{"compound": "Zr2PdNi3Al2", "space_group": "P3m1", "system": "V_Zr⁰ center (next to 6 Al, 7 Ni and 1 Pd), 32 atoms per supercell, pure elements as reference", "method": "r2SCAN", "defect formation energy [eV]": 4.54}
{"compound": "Ti5NbIr6", "space_group": "Immm", "system": "V_Ir⁰ center (next to 5 Ir, 2 Nb and 6 Ti), 24 atoms per supercell, pure elements as reference", "method": "r²SCAN+SOC", "remark": "doubtful: it includes the strain energy of another functional's geometry", "defect formation energy [eV]": 3.05}